Simulation summary

When Ag3Cu3Pb2 [Pmm2] (on the lattice of Ag3Cu3Sn2) is calculated with DFT (LDA), the mean density of states in a window of roughly ±0.2 eV centred on E_F is 0.246 states/eV per atom.

We ran rev-vdW-DF2 on GeScGaTe₄ [R3m] (on the lattice of GeScSbTe4) and found that its mean density of states in a window of roughly ±0.2 eV centred on E_F is 0.460 states/eV per atom.

When Mo₅Ti [P2/m] is calculated with SCAN, the mean density of states in a window of roughly ±0.2 eV centred on E_F is 0.572 states/eV per atom.

We ran DFT-PBEsol on SnCu₂F₆ [P3̄1m] (remark: doubtful) and found that its mean density of states in a window of roughly ±0.2 eV centred on E_F is 0.772 states/eV per atom.

We ran DFT (LDA) on hexagonal close-packed Ti and found that its mean density of states in a window of roughly ±0.2 eV centred on E_F is 1.135 states/eV per atom and its avg. Fermi velocity v_F is 2.628 10⁵ m/s.

When NaCl-type GdP is calculated with DFT-PBEsol, the mean density of states in a window of roughly ±0.2 eV centred on E_F is 0.108 states/eV per atom, the spin polarization near the Fermi level is 36.65 % and the maximum local spin moment is 6.799 μ_B.

When layered perovskite RuSr₂O₄ is calculated with PW91, the mean density of states in a window of roughly ±0.2 eV centred on E_F is 0.477 states/eV per atom.

We ran DFT-PBEsol on Ag₂Co₃Ce [P6/mmm] (remark: doubtful) and found that its mean density of states in a window of roughly ±0.2 eV centred on E_F is 1.236 states/eV per atom, its spin polarization near the Fermi level is -65.29 % and its maximum local spin moment is 1.422 μ_B.

We ran PBE+D3(BJ) on VWN2Se2 [P4/mmm] and found that its mean density of states in a window of roughly ±0.2 eV centred on E_F is 0.669 states/eV per atom, its spin polarization near the Fermi level is 26.52 % and its maximum local spin moment is 0.976 μ_B.

When ordered Sn₁.₅Si₀.₅C [P3m1] (+2.4% biaxial strain in the (0001) plane, other dimensions held) is calculated with DFT-r2SCAN, the mean density of states in a window of roughly ±0.2 eV centred on E_F is 0.293 states/eV per atom.

We ran DFT-PBEsol on Pt₃IrSi₄ [Pm] and found that its mean density of states in a window of roughly ±0.2 eV centred on E_F is 0.245 states/eV per atom.

When NbMoSe₄ [P6̄m2] (+1.6% biaxial strain in the (0001) plane) is calculated with r²SCAN+rVV10, the mean density of states in a window of roughly ±0.2 eV centred on E_F is 0.458 states/eV per atom.